First-principles data

r²SCAN+rVV10 predicts that the neutral gold vacancy (V_Au) (14-fold site) in MgYAu4Al2 (No. 166) (32-atom supercell, elemental reference states) (remark: doubtful: it includes the strain energy of another functional's geometry) has a formation enthalpy of 0.92 eV.
PBEsol predicts that As substituting for Si (site 2 of 2) in Ti10Ge3Si3 (Amm2) (1 in 6) has a substitution energy of -0.47 eV.
r2SCAN gives the neutral scandium vacancy (V_Sc) in L12 ScIr3 (No. 221) (32 atoms per supercell) a mean outward displacement of first-shell atoms from the defect site of -0.113 angstrom and a maximum atomic displacement in the host lattice of 0.113 angstrom.
r2SCAN predicts that a neutral Ag vacancy in Au5Ag4 (I4/mmm) (27-atom cell) has an electronic DOS in a window of about ±0.4 eV centered on the Fermi energy of 0.251 states/eV per atom.